Calculated properties

1. rhombohedral Co1 Ge2 Ni1 Si2 (space group R3m), 2 + 2 superlattice: PBEsol enthalpy of formation -0.4 eV per atom
2. tetragonal S1 Se2 Zn3 (space group I4̄m2): r2SCAN enthalpy of formation -0.9 eV per atom
3. rhombohedral Al1 P1 S1 Zn1 (space group R3m): BLYP enthalpy of formation -0.9 eV per atom
4. La3Sc (space group Imm2): r2SCAN+SOC (remark: doubtful: it includes the strain energy of another functional's geometry) enthalpy of formation 0.1 eV per atom
5. monoclinic tantalum diarsenide (space group C2/m): r2SCAN (remark: doubtful: it includes the strain energy of another functional's geometry) enthalpy of formation -0.5 eV per atom
6. triclinic Co2 Ge1 Ni2 Si3 (space group P1), 2 + 2 superlattice: PBE enthalpy of formation -0.5 eV per atom
7. monoclinic Co2 Ir1 Pt1 Si4 (space group Pm), 2 + 2 superlattice: r2SCAN (remark: doubtful: it includes the strain energy of another functional's geometry) enthalpy of formation -0.6 eV per atom
8. C1 S1 Si1 Sn1, sheet: LDA (remark: doubtful: it includes the strain energy of another functional's geometry) enthalpy of formation 0.3 eV per atom
9. orthorhombic As2 Ba2 I2 Pb1 Sn1 (space group Pmm2), 2 + 2 superlattice: PBE enthalpy of formation -0.7 eV per atom
10. monoclinic Pb2 S2 Se1 Sn2 Te1 (space group Pm), 3 + 3 superlattice: optB88-vdW enthalpy of formation -0.5 eV per atom
11. MnFeCo2 (space group Immm): PBE enthalpy of formation 0.1 eV per atom
12. orthorhombic Hf1 N4 Nb2 Zr1 (space group Pmc2₁), 2 + 2 superlattice: PET-OMat-S (machine-learned potential) enthalpy of formation -1.4 eV per atom
13. trigonal Ge1 Hg2 N4 Si1 (space group P3m1), 1 + 1 superlattice: r2SCAN (remark: doubtful: it includes the strain energy of another functional's geometry) enthalpy of formation 0.4 eV per atom
14. trigonal Mo1 N2 W1 (space group P3m1), 2 + 2 superlattice: r2SCAN enthalpy of formation -0.4 eV per atom
15. orthorhombic Co1 Cu2 Pt2 Ru1 Ti2 (space group Pmmm), 1 + 1 superlattice: optB86b-vdW (remark: doubtful: it includes the strain energy of another functional's geometry) enthalpy of formation -0.5 eV per atom
16. trigonal C1 Hf1 Mo1 N1 (space group P3m1), 3 + 3 superlattice: PBE enthalpy of formation -0.4 eV per atom